Simulation summary

When a surface Cu atom (bonded to H and 9 Cu, and to Si of the adsorbate; 0.1 Å above the adsorbate-free surface's top heavy atom) beside intact adsorbed SiH3 on bare Cu(111) (coverage 1.14 per nm²) is calculated with PBEsol ΔSCF on r2SCAN+rVV10 geometries (remark: its lab check passed, but had no case like this), the Cu 2p3/2 core-electron binding energy (CEBE) from EF on a scale anchored to one measured line is 933.00 eV and the ΔBE(Cu 2p3/2) vs. the substrate peak is 0.19 eV.